DFT results

When Sc substituting for Zr at the I2 intrinsic stacking fault on (0001) in Zr (P63/mmc) is calculated with r2SCAN meta-GGA, the nearest-neighbor distance of Sc on the site nearest the fault plane is 3.201 angstrom, the shortest interatomic distance to Sc at a site far from the fault is 3.188 angstrom and the defect relaxation volume away from the fault, in the bulk-like region is 0.2 Å^3. When Sc on Ti's site at the prismatic ⟨a⟩ edge dislocation in Ti (P63/mmc) (Burgers vector 1/3⟨11-20⟩, line along [0001], glide plane (1-100), one defect per 9.2 Å of line) is calculated with DFT (PBEsol), the nearest-neighbor distance of Sc at the dislocation core is 2.83 angstrom, the Löwdin atomic charge of Sc at the dislocation core is 0.17 e, the distance of the lowest-energy site from the dislocation core centre is 3.3 angstrom and the ΔV/V (Voronoi) of its most favorable site in the clean core is 10.2 %.